We ran PBEsol on rescaled r²SCAN geometries on F_i diffusion in NNb in #187 (remark: not checked against measurements) and found that its classical migration barrier in the [001] direction (no zero-point correction) is 2.62 eV and its ZPE-corrected migration barrier in the [001] direction (ZPE from r2SCAN) is 2.59 eV. When O_i diffusion in N6Ta5 in #193 is calculated with PBEsol on rescaled r²SCAN geometries (remark: not checked against measurements; the real crystal is probably full of vacancies, unlike this ideal one; a lower path may have been missed), the classical migration barrier in the [001] direction (no zero-point correction) is 1.81 eV and the ZPE-corrected migration barrier in the [001] direction (ZPE from r2SCAN) is 1.76 eV.